Simulation summary

* Sr2NiUO6 (space group P21/c): r²SCAN+U density 6.92 g/cm³, energy above competing phases 23 meV/atom